First-principles data

[transition-state theory on HSE06-D3(BJ)//r2SCAN+rVV10] SiOCH model surface of methylated a-SiO2 (2.8 Si-CH3/nm², 1.4 OH/nm²), reaction O-H* + SiHCl3 → O-SiCl3* + H2, 10 Pa gas pressure, 1.45 nm² cell (remark: r2SCAN+rVV10 missed its lab check on sticking probabilities; one patch of a glass that a learned potential made; the slab may have a lower form; with estimated vibrations): decadic logarithm of the rate coefficient in s⁻¹ for reaction out of the adsorbed state at 250 °C = -3.6
[transition-state theory on rev-vdW-DF2//r2SCAN+rVV10] bare Cu(111), reaction [C5H7O2]* + Ta(NMe2)5 → NMe2* + [C5H7O2]Ta(NMe2)4* (Ta(NMe2)5 = pentakis(dimethylamido)tantalum) at a full inhibitor layer of acetylacetone (enol) (bound by Hacac → C5H7O2* + ½ H2; 2.7 per nm²), less one molecule per cell,, 1.48 nm² cell, gas at 10 Pa (remark: not checked against measurements; from a constrained structure, not a true saddle; with estimated vibrations): decadic logarithm of the rate coefficient in s⁻¹ for reaction out of the adsorbed state at 250 °C = 6.6
[transition-state theory on optB88-vdW//r2SCAN+rVV10] a-HfO2 (6.7 OH/nm²), reaction HfCp2Cl2 → HfC10H10Cl* + Cl* (HfCp2Cl2 = dichlorobis(cyclopentadienyl)hafnium), 10 Pa gas pressure, 1.19 nm² cell (remark: r2SCAN+rVV10 missed its lab check on sticking probabilities; one patch of a glass that a learned potential made; the saddle covers only part of the step; with estimated vibrations): decadic logarithm of the rate coefficient in s⁻¹ for reaction out of the adsorbed state at 250 °C = 0.1
[transition-state theory on rev-vdW-DF2//r2SCAN+rVV10] a-Al2O3 (7.2 OH/nm²), reaction O-H* + Mo(MeCp)(CO)2(NO) → O-Mo(CO)2(NO)* + MeCpH (Mo(MeCp)(CO)2(NO) = dicarbonyl(methylcyclopentadienyl)(nitrosyl)molybdenum) at a full inhibitor layer of acetic acid (bound by AcOH + OH* → C2H3O2* + H2O; 5.4 per nm²), less one molecule per cell,, 10 Pa gas pressure, 1.11 nm² cell (remark: not checked against measurements; a higher saddle may lie on the way; an unconfirmed saddle; one patch of a glass that a learned potential made; the reference layer relaxed to a lower form; the slab has a lower form; with estimated vibrations): decadic logarithm of the rate coefficient in s⁻¹ for reaction out of the adsorbed state at 250 °C = -15.5